At the ωB97M-V/SMD//B3LYP-D4 level, the transition state in the aqueous cleavage of the Si-Si bond of Si(SiH3)(OH)2-SiH3 (a cluster model of silicon) by water (no further explicit waters, etchant at 1 mol/L, direct path with no adduct; at this point: Si-O forms, Si-Si breaks and H transfer) shows a Si-Si Wiberg bond order (bond to the leaving group) of 0.28, an intrinsic atomic orbital charge on the central Si of 1.42 e, an intrinsic atomic orbital charge on the leaving Si of -0.20 e and a Si-O Wiberg bond order (forming bond) of 0.46.
At the DD-RSH-CAM + a hydrogenic model with r2SCAN's band mass level, Se on Sb's site in Al8SbAs7 in F-43m (an ordered alloy) (remark: this method missed its lab check) shows a transition level above valence band (+1/0) of 1.75 eV and a transition level below conduction band (+1/0) of 0.03 eV.
According to detailed balance with unit sticking on r2SCAN+rVV10//rev-vdW-DF2, Al(Me-amd)Cl2 adsorbed on Al/Ir-terminated IrAl(110) (Me-amd: N,N'-dimethylacetamidinate) (remark: the same calculation in rev-vdW-DF2 missed its lab check on binding energies) has a log10 of the desorption rate constant in s⁻¹ (300 °C) of 0.5.
According to ωB97X-D3(BJ), the transition state of the gas-phase reaction Ru(EtCp)(dmpd) + Si(NH2)4 → Ru(EtCp)(NH2) + Si(NH2)3(CH(C(CH2)(CH3))2) (singlet path, step 2 of 2; second reactant: a molecular model of an amino group; surface modeled: silicon nitride; dmpd: 2,4-dimethylpentadienyl) (remark: another of the model's groups binds in the highest saddle, which may lie too low) has a Si-C distance (bond that the reaction forms) of 2.05 Å and a Si-C Mayer bond order (bond that the reaction forms) of 0.80.
At the harmonic transition-state theory on RPBE//rev-vdW-DF2 level, the reaction Ni(tmeda)Cl2* + H* → Ni(tmeda)Cl* + HCl* on Al/Ni-terminated NiAl(110) precovered with 11.0 H per nm² (1.64 nm² cell, tmeda: tetramethylethylenediamine) (remark: may be too fast, as any rise to the separated fragments isn't counted) shows a log10 of the forward rate constant in s⁻¹ (200 °C, per site at unit coverages) of 2.5, a log10 of the forward rate constant in s⁻¹ (300 °C, per site at unit coverages) of 4.4 and a log10 of the forward rate constant in s⁻¹ (400 °C, per site at unit coverages) of 5.7.
According to rev-vdW-DF2, CH₃CH₂OH* → CH₂CH₂OH* + H* on Ir(111) with 2.5 Me-amd per nm² (1.61 nm² cell, Me-amd: N,N'-dimethylacetamidinate) (remark: this method missed its lab check on clean surfaces' barriers) has an activation barrier from the adsorbed reactant of 1.04 eV and a reverse activation barrier from the separately adsorbed products of 0.87 eV.
At the DD-PBE0 on HSE06 geometries level, a B–Y defect pair (B_Al–Y_Al) in AlN (charge -1, spin 1/2, about Cs symmetry, nucleus: Al with 4 N at 1.85 to 1.90 Å, 4.6 Å from the atom with the most spin) (remark: rough, as it's sensitive to the k-mesh; the isotropic part lacks core polarization) shows an isotropic ²⁷Al hyperfine coupling a of 12.3 MHz and an axial ²⁷Al hyperfine coupling b (A∥ = a + 2b) of 0.84 MHz.
According to rev-vdW-DF2//r2SCAN+rVV10, the reaction AsH2C(CH3)3(g) → AsHC(CH3)3* + H* (dissociative adsorption; AsHC(CH3)3 goes to the In atom and H to the P atom) at two top atoms that face each other across a trough (bare In and bare P) on clean (110) InP (1.47 nm² surface cell) (remark: not checked against measurements) has an adsorption energy before reaction (negative if bound) of -0.87 eV and a reaction energy (from the separated reactants to the product) of -0.75 eV.
At the PBEsol on HSE06 geometries level, an Au–S defect pair (Au_Si–S_Si) in Si (charge +1, spin 1, about C3v symmetry, nucleus: S with 3 Si at 2.32 Å and 1 Au at 2.71 Å, part of the defect, 2.71 Å from the atom with the most spin) (remark: the ground state is unsure) shows a quadrupole coupling eQVzz/h of ³³S of 18.5 MHz and a net spin on the atom (in its Voronoi cell) of 0.024 electrons.
According to r2SCAN on HSE06 geometries, Mn on Ti's site in tetragonal SrTiO3 in I4/mcm (charge -2, spin 5/2, about Ci symmetry, nucleus: Mn with 6 O at 2.08 to 2.09 Å, part of the defect and with the most spin) (remark: not checked against measurements; some of the distortion may be the host's own) has a quadrupole coupling eQVzz/h of ⁵⁵Mn of -5.57 MHz.
According to r2SCAN+rVV10, the band of the symmetric Ru-C stretch of CH bonded to two C and Ru (mixed with the Ru-O stretch of OH bonded to Ru and Si; one mode per cell) at the reacting site before the step O-H* + O-Ru(C5H5)* → (O)2Ru* + CpH (earlier: RuCp2 binds at O-H and loses Cp as CpH) on a-SiO₂ with 4.1 surface OH sites per nm² (1.5 nm² supercell) (remark: such values missed their lab check in r2SCAN+rVV10; one small patch, and a learned potential made the glass; less sure, as it couples to atoms that were held) has a harmonic wavenumber of 403 cm-1 and a harmonic wavenumber with D in place of H of 379 cm-1.
According to rev-vdW-DF2//r2SCAN+rVV10, the etch step (*N)2(*NH)TiF + HF(g) → (*N)2TiF2···*NH2 (HF adding across the Ti-N back bond (to *NH); Ti in place of the reacting Si atom) on β-Si3N4(0001) with 6.0 NH2 and 6.0 NH per nm² (1.50 nm² cell) (remark: r2SCAN+rVV10 missed its lab check on barriers) has an activation barrier (from the adsorbed state) of 0.69 eV, a transition-state energy (relative to the separated reactants) of 0.00 eV and a reverse barrier of 0.88 eV.
At the r2SCAN+rVV10 level, wurtzite Zn₀.₆₇Mg₀.₃₃O doped with In (4.17% of cation sites), charge-compensated by cation vacancies (2.08% of cation sites) (fully relaxed, single Zn₂₉Mg₁₆In₂O₄₈ SQS) (remark: not checked against measurements) shows a static permittivity perpendicular to c (at fixed strain) of 7.34 and a static permittivity along c (at fixed strain) of 9.51.
At the RPBE//r2SCAN+rVV10 level, the etch step (*Ge)GeCl3 + *Si-Cl → *Ge-*Si + GeCl4(g), where the two that stay were already bonded before the step (GeCl4 leaving, with a neighbour's Cl; once the site has reacted with 2 HCl) on (100) surface of Si₀.₅Ge₀.₅ in the 2×1 reconstruction with one Cl at each end of every dimer (Ge site with initial bond lengths Ge–Cl 2.15, 2.15, 2.16 Å and Ge–Ge 2.49 Å, 2.49 Å bond cleaved, 1.22 nm² cell) (remark: r2SCAN+rVV10 missed its lab check on desorption; includes the strain of a crowded layer; may include the relief of strain in an etched pit; one random arrangement of the alloy) shows a reaction energy (to the separated products) of -0.09 eV.
At the DD-r2SCAN level, a La–Si defect pair (La_Hf–Si_Hf) in monoclinic HfO₂ in P2₁/c (ground-state configuration in each charge state) (remark: not checked against measurements) shows a relaxation volume (charge -1, Fermi level at the valence band top) of 14.0 Å³, a relaxation volume (charge -1, Fermi level at the conduction band bottom) of 12.7 Å³, a slope of the formation energy with tensile biaxial strain in the (001) plane (charge -1, Fermi level at the valence band top) of -168 meV/% and a slope of the formation energy with tensile strain under uniaxial stress along [100] (charge -1, Fermi level at the valence band top) of -180 meV/%.
At the G0W0@ωB97X-D3(BJ)//ωB97X-D3(BJ) level, gaseous Fe(CO)4(NH3) (name: amminetetracarbonyliron) (remark: not checked against measurements) shows a binding energy of occupied level 7 (counted from the highest, with levels of like energy grouped) of 15.7 eV, a binding energy of occupied level 8 (counted from the highest, with levels of like energy grouped) of 16.3 eV, a binding energy of occupied level 9 (counted from the highest, with levels of like energy grouped) of 18.3 eV, a binding energy of occupied level 10 (counted from the highest, with levels of like energy grouped) of 18.4 eV, a binding energy of occupied level 11 (counted from the highest, with levels of like energy grouped) of 18.5 eV and a binding energy of occupied level 12 (counted from the highest, with levels of like energy grouped) of 19.1 eV.
At the LAK on r2SCAN geometries level, an In atom (bonded to 6 O; 3.75 Å from the defect) at interstitial H (charge +1; as a hydroxyl; nearest metals Ga at 2.5 Å, In at 2.6 Å, In at 2.8 Å, In at 3.1 Å and In at 3.3 Å) in amorphous InGaZnO_x (In/Ga/Zn molar ratio 3/2/1) (remark: such values missed their lab check, which had only other elements; a learned potential made the glass) shows a quadrupole coupling C_Q of ¹¹⁵In of -243 MHz.
According to transition-state theory on HSE06-D3(BJ)//r2SCAN+rVV10, the reaction O-AlMe(OiPr)* + H2O → O-Al(OH)(OiPr)* + CH4 (co-reactant's ligand exchange; following O-H* + AlMe2(OiPr) → O-AlMe(OiPr)* + CH4; the grafted Al is bonded to one O and one OH of the surface) on amorphous Ta2O5 with 4.7 OH per nm² (1.27 nm² cell) (remark: r2SCAN+rVV10 missed its lab check on barriers; one patch of a glass that a learned potential made) has a log10 of the rate constant of crossing the barrier in s⁻¹ (from the adsorbed state, 300 °C) of 4.5 and a log10 of the rate constant of crossing the barrier in s⁻¹ (from the adsorbed state, 400 °C) of 5.8.
At the r2SCAN+rVV10 level, the reaction Ti-O + CH3OH → Ti-OCH3 + H-O of one molecule with one Ti-O bond in glassy TiO₂ (transition state for one 2.08 Å Ti–O bond chosen for a low TS energy, attacked Ti bonded to 5 O, leaving O bonded to 2 Ti with a bond angle of 143°) (remark: a learned potential made the glass; other bonds change too; the attacked bond doesn't fully break) shows a Bader charge of the attacked Ti of 2.31 e, a Bader charge of the leaving O of -1.12 e, a Bader charge of the molecule's O of -1.20 e and a Bader charge of the transferred H of 0.64 e.
At the DFT-r2SCAN level, an O atom (of a hydroxyl; neighbours Ga at 1.87 Å (which has 4 O), Ga at 1.91 Å (4 O); H at 0.988 Å; 0.99 Å from the defect) at two interstitial H from a split H2 (charge 0; as one H on metal and a hydroxyl; the metals nearest to either H are Ga at 1.6 Å, Ga at 2.4 Å, Ga at 2.5 Å, Zn at 2.8 Å and Ga at 3.0 Å) in amorphous Ga-Zn-O with Ga:Zn = 5:1 (remark: such values missed their lab check; a learned potential made the glass) shows a quadrupole coupling C_Q of ¹⁷O of 7.60 MHz and a field-gradient asymmetry η of 0.46.
According to r2SCAN on HSE06 geometries, an In–Li defect pair (In_Ga–Li_Ga) in GaN (charge -1, spin 1/2, about Cs symmetry, nucleus: N with 3 Ga at 1.94 Å and 1 Li at 2.36 Å, with the most spin) has a quadrupole coupling eQVzz/h of ¹⁴N of 3.40 MHz and a net spin on the atom (in its Voronoi cell) of 0.686 electrons.
At the DFT-HSE06 level, an O vacancy with added H near the interface of amorphous HfO2 on amorphous InGaZnO4 (0.8 Å into the amorphous InGaZnO4 from interface 1) (remark: one site in one model; a nearby site is lower; a lower state of another sort isn't counted; includes a wider rearrangement of the stack; a lower structure may be missing; the passivant doesn't stay bonded at the defect; not checked against measurements) shows a binding energy (positive if bound) relative to interstitial H 5.8 Å into the amorphous InGaZnO4 (Fermi level at the VBM of amorphous InGaZnO4) of 0.21 eV, a binding energy (positive if bound) relative to interstitial H 5.8 Å into the amorphous InGaZnO4 (Fermi level at mid-gap of amorphous InGaZnO4) of 0.21 eV and a binding energy (positive if bound) relative to interstitial H 5.8 Å into the amorphous InGaZnO4 (Fermi level at the CBM of amorphous InGaZnO4) of 0.21 eV.
At the HSE06 on r2SCAN geometries level, an O atom (bonded to 2 In and 2 Zn at 2.02 to 2.19 Å) in amorphous In-Zn oxide (In:Zn = 2:1) (defect-free, quenched sample 7) (remark: such values missed their lab check; a learned potential made the glass) shows a quadrupole coupling C_Q of ¹⁷O of -2.07 MHz.
At the r2SCAN+rVV10 level, the reaction P-O + HCl → P-Cl + H-O of one molecule with one P-O bond in borophosphosilicate glass with three B and two P to 14 Si (modelled as Si28B6P4O75) (at one 1.57 Å bond picked as typical, with the attacked P bonded to 4 O, and the leaving O to 1 P and 1 Si at an angle of 123° to the bond, at the transition state) (remark: the glass is a bond-switching model) shows an imaginary wavenumber with the rest of the glass held still of 50 cm-1, a distance from the attacked P to the leaving O of 1.85 Å, a distance from the attacked P to the molecule's Cl of 2.65 Å, a distance from the molecule's Cl to the transferred H of 1.74 Å and a distance from the leaving O to the transferred H of 1.05 Å.
According to HSE06 on r2SCAN geometries, an Co atom dissolved interstitially in amorphous TeO₂ (charge state +3, EF at midgap, averaged over the lowest-energy site of each cell) (remark: not checked against measurements; a learned potential made the glass) has a solution energy (against a free Co atom) of -3.45 eV.
At the HSE06 ΔSCF on r2SCAN geometries level, F on O's site next to K on Sn's site in α-SnO in P4/nmm (charge 0, atom: K with 1 F at 2.53 Å and 3 O at 2.59 to 2.64 Å, part of the defect) (remark: such values missed their lab check, which had only other elements) shows a core-level K 2p binding-energy shift (relative to K on Sn's site at charge -1) of 0.31 eV.
According to DFT-r2SCAN, an O atom (bonded to 1 In and 2 Ga at 1.79 to 2.11 Å) in amorphous InGaZnO_x (In/Ga/Zn molar ratio 1/4/1) (quenched sample no. 3, free of defects) (remark: such values missed their lab check; a learned potential made the glass) has a quadrupole coupling C_Q of ¹⁷O of 4.28 MHz and a field-gradient asymmetry η of 0.83.
At the DFT-r2SCAN level, an O atom (bonded to 3 Ga; 2.62 Å from the defect) at interstitial H (charge +1; as a hydroxyl; nearest metals Ga at 2.5 Å, In at 2.6 Å, Ga at 2.6 Å, In at 2.6 Å and Ga at 2.7 Å) in amorphous In-Ga-O with In:Ga = 1:5 (remark: such values missed their lab check; a learned potential made the glass) shows a quadrupole coupling C_Q of ¹⁷O of 5.35 MHz and a field-gradient asymmetry η of 0.88.
At the harmonic transition-state theory on r2SCAN+rVV10//rev-vdW-DF2 level, MoOCl₄(a) → MoOCl₃(a) + Cl(a) on Si-terminated t-MoSi₂(112) predosed to a coverage of 7.3 H atoms/nm² (1.24 nm² surface supercell) (remark: the same calculation in rev-vdW-DF2 missed its lab check on clean surfaces' barriers; the saddle has no imaginary mode on a rigid slab; the surface itself rearranges; the layer rearranges into a higher form than its reference, and a lower one may exist; any barrier to entering the layer is left out; may be too fast, as any rise to the separated fragments isn't counted) shows a log10 of the reaction probability per collision from the gas (300 °C, if the layer doesn't block it) of 0.0.
At the B3LYP-D4/C-PCM with no outer waters level, [Cu(C₅H₁₀NO₂S)(H₂O)₃]⁺ dissolved in water (octahedral, doublet, ligand bound by 1 amine N, 1 carboxyl O and 1 thioether S; ligand, in any protonation state: L-methioninate) shows a O-H bond length of the most positive H of 0.972 Å, a zero-point energy of 604.1 kJ/mol and a coordination number of Cu of 6.
At the HSE06 on r2SCAN+rVV10 geometries level, polar orthorhombic (Pca21) HfO2 with Eu on 18.8% of the cation sites and compensating vacancies on 4.69% of the O sites (stress-free, one quasi-random Hf26Eu6O61 cell) (remark: not checked against measurements; the polar phase is strongly distorted; a more distorted form of the stress-free polar phase is lower; 4f levels left out) shows a computed band gap (counting any defect levels) of 5.6 eV.
According to DFT-PBEsol, the band of the symmetric C-H stretch of CH3 bonded to N (one mode per cell) at the reacting site after the step NMe2* → MeN=CH2* + H* (earlier: NMe2 is adsorbed alone) on bare Mo(110) surface (1.1 nm² supercell) (remark: such values missed their lab check in r2SCAN+rVV10; the product may have lower forms) has a harmonic wavenumber of 2907 cm-1.